{"compound": "triclinic ordered Sb2Te2.5Se0.5", "space_group": "P1, #1", "system": "neutral Sb vacancy (site 3 of 4), 30-atom cell", "method": "PBE+D3(BJ)", "mean radial displacement of the defect's first coordination shell (positive outward) [Å]": -0.035, "greatest distance moved by any host atom [Å]": 0.187}